Computed values

formula  space group  method  remark  result
Al0.6875Ga0.3125P0.625Sb0.375/GaAs interface, strained to GaAs (001)  -  HSE06 + spin-orbit coupling  -  CBO (GaAs relative to Al0.6875Ga0.3125P0.625Sb0.375) -0.127 eV; VBO (Al0.6875Ga0.3125P0.625Sb0.375 relative to GaAs) 0.0228 eV; calculated bandgap of Al0.6875Ga0.3125P0.625Sb0.375 1.41 eV; calculated bandgap of GaAs 1.30 eV
SrF2(110) on top of KZnF3(100), lattice match 3  -  r²SCAN+rVV10 with HSE06 band edges  -  VBO (SrF2 relative to KZnF3) -1.39 eV; CBO (SrF2 relative to KZnF3) 1.30 eV
KNbO3/BaTiO3 interface, strained to PbHfO3 (001)  -  a dielectric-dependent hybrid + spin-orbit coupling  this method failed a lab check: barrier for electrons  CBO (BaTiO3 relative to KNbO3) 0.299 eV
Y3Ni2IrAl3  P-62m  r2SCAN  -  ρ 6.52 g/cm3; decomposition energy ΔE_d (compound minus competing phases) 45 meV atom⁻¹; atomisation energy per atom 5.09 eV/atom; total DOS at the Fermi energy 0.72 per eV per atom
In0.125Ga0.875As0.8125P0.1875/Al0.5625Ga0.4375As interface, strained to GaAs (001)  -  HSE06 + spin-orbit coupling  -  CBO (Al0.5625Ga0.4375As relative to In0.125Ga0.875As0.8125P0.1875) 0.375 eV; VBO (In0.125Ga0.875As0.8125P0.1875 relative to Al0.5625Ga0.4375As) 0.279 eV; calculated bandgap of In0.125Ga0.875As0.8125P0.1875 1.30 eV; calculated bandgap of Al0.5625Ga0.4375As 1.96 eV
Zn8TeSe2S5  C2  r2SCAN  -  magnetic moment 0.00 μ_B/atom
InAs/AlAs0.125Sb0.875 on GaSb(001)  -  HSE06 + spin-orbit coupling  -  CBO (AlAs0.125Sb0.875 relative to InAs) 1.38 eV; VBO (InAs relative to AlAs0.125Sb0.875) -0.131 eV; calculated bandgap of InAs 0.263 eV; calculated bandgap of AlAs0.125Sb0.875 1.51 eV
MgS(100) on top of SrSnO3(010)  -  r²SCAN+rVV10  -  work of separation (WoS) 0.948 J/m2; closest atomic contact across the interface 2.05 angstrom; dipole-induced potential shift at the interface -0.0994 eV
hexagonal BN(0001) on top of CaMg2N2(0001)  -  r²SCAN+rVV10  -  work of separation (WoS) 0.477 J/m2; closest atomic contact across the interface 1.51 angstrom; dipole-induced potential shift at the interface 0.477 eV
Fm-3m Al(111) on P63/mmc Sc2O2S(0001)  -  r²SCAN+rVV10 with HSE06 band edges  this method failed a lab check: a barrier's change between two metals on one substrate  n-type Schottky barrier 0.424 eV; p-type Schottky barrier 2.82 eV
Na(110) on top of GaSb(110)  -  r²SCAN+rVV10  -  closest atomic contact across the interface 2.93 angstrom; dipole-induced potential shift at the interface -1.73 eV
CaTe(100) on top of SrS2(112), lattice match 3  -  r²SCAN+rVV10  -  work of separation (WoS) 0.619 J/m2; closest atomic contact across the interface 2.79 angstrom; dipole-induced potential shift at the interface 0.672 eV
ZnPdF6(0001) on top of InF3(0001)  -  r²SCAN+rVV10 with HSE06 band edges  -  VBO (ZnPdF6 relative to InF3) 0.480 eV; CBO (ZnPdF6 relative to InF3) -2.06 eV
Pt(100) contact to SnO(001)  -  r²SCAN+rVV10 with HSE06 band edges  this method failed a lab check: a barrier's change between two metals on one substrate  n-type Schottky barrier 0.188 eV; p-type Schottky barrier 0.0539 eV
RbDyO2(10-14) on top of InTaO4(110)  -  r²SCAN+rVV10  -  work of separation (WoS) 1.27 J/m2; closest atomic contact across the interface 2.06 angstrom; dipole-induced potential shift at the interface -2.07 eV
2D heterostructure MoSe2/ZrS2  -  r²SCAN+rVV10  -  interfacial binding energy (E_b) 15.5 meV Å⁻²; vdW gap width 3.43 angstrom; interface dipole (ID) -0.0956 eV